First-principles data

## α-quartz SiO<sub>2</sub>(0001) (9.7 geminal Si–OH per nm²) modified with HCl at 4.2 nm⁻², recoil ejection of HCl from the surface, HCl with no covalent bonds to the surface and its H 0.93 Å below the highest atom, kicked as a whole along the outward normal with 0.381 eV, 1.44 nm² cell, 0 K, single trajectory
r2SCAN molecular dynamics results
remark: may be off, as the trajectory didn't conserve energy well
net spin moment inside the atomic spheres of the HCl at 35.8 fs: 0.00 Bohr magnetons
net spin moment inside the atomic spheres of the HCl at 74.8 fs: 0.00 Bohr magnetons
net spin moment inside the atomic spheres of the HCl at 113.8 fs: 0.00 Bohr magnetons
net spin moment inside the atomic spheres of the HCl at 157.3 fs: 0.00 Bohr magnetons
net spin moment inside the atomic spheres of the HCl at 203.8 fs: 0.00 Bohr magnetons
net spin moment inside the atomic spheres of the HCl at 254.8 fs: 0.00 Bohr magnetons

## hydroxylated monoclinic HfO2(001), with 7.6 bridging OH per nm², reaction O-H* + (O)2Zr(C5H5)(NMe2)* → (O)3Zr(C5H5)* + HNMe2 (later ligand exchange; following O-H* + ZrCp(NMe2)3 → O-Zr(C5H5)(NMe2)2* + HNMe2 and then O-H* + O-Zr(C5H5)(NMe2)2* → (O)2Zr(C5H5)(NMe2)* + HNMe2; the grafted Zr is bonded to three O of the surface), 1.06 nm² cell
r2SCAN+rVV10 results
ΔZPE‡: -0.14 eV
zero-point correction to the reaction energy to the separated products: -0.04 eV

## amorphous oxide with a metal composition of In:Ga:Zn = 5:1:6, O atom (bonded to 2 In and 2 Zn at 1.94 to 2.21 Å), sample 5, generated by quenching, no defect introduced
HSE06 on r2SCAN geometries results
remark: such values missed their lab check; a learned potential made the glass
¹⁷O quadrupole coupling C_Q (eQV_zz/h): 1.97 MHz

## dimerized Ge(100)-(2×1) with one terminal Ge-I bond per dimer atom, etch step (*Ge)2(*GeI)GeI + HI(g) → (*Ge)2GeI2 + *GeHI (HI breaking the Ge-Ge dimer bond), in-plane cell area of 1.28 nm²
HSE06-D3(BJ)//r2SCAN+rVV10 with a ωB97M-V cluster correction results
remark: not checked against measurements
pre-reaction adsorption energy (negative = favorable): -0.24 eV
ΔE (separated reactants → product): 0.88 eV